Computed values

Si(100)-(2×1) with two H per dimer, one on each dimer atom, methylsilane adsorbed, surface cell area 1.18 nm² by r2SCAN+rVV10 (remark: not checked against measurements) → adsorption energy for molecular (undissociated) adsorption, negative if favorable -0.24 eV
Mo (space group Im-3m), F migration by the interstitial mechanism, under 1 bar of F2, as if the solution stayed dilute and no compound formed by r2SCAN + harmonic transition-state theory (remark: not checked against measurements) → base-10 logarithm of the permeability in atoms per meter per second at 100 °C -4.5, base-10 logarithm of the permeability in atoms per meter per second at 400 °C 5.5, base-10 logarithm of the permeability in atoms per meter per second at 800 °C 10.1
O vacancy near the interface of amorphous Al2O3 on cubic bixbyite In2O3(001), 0.1 Å into the amorphous Al2O3 from interface 1, at a site bonded to 2 Al + 2 In, Fermi level at the VBM of bixbyite In2O3, against O2 molecules by DFT (r2SCAN) (remark: one site in one model; a nearby site is lower; a lower state of another sort isn't counted; not converged with the cell's size; a lower structure may be missing; not checked against measurements) → formation energy (q = +2) 0.42 eV
gas-phase dissociation SnEtCl3 → SnCl3 + C2H5 by r2SCAN-D4//ωB97X-D3(BJ) (remark: not checked against measurements) → bond strength (BDE, 0 K) 2.45 eV